Simulation summary

## Rh2Li3 (I4/mmm, no. 139)
r2SCAN results
remark: the magnetic order is undecided
largest atomic moment: 0.73 μB
magnetisation: 0.26 T
size of the spin polarisation at Fermi level: 53 %
lead of parallel spins over the best other order: 4 meV per magnetic atom

## Al5CrMoLi (P4/mmm, no. 123)
r2SCAN results
largest atomic moment: 2.87 μB
magnetisation: 0.00 T
size of the spin polarisation at Fermi level: 0.0 %
lead of parallel spins over the best other order: -24.2 meV per magnetic atom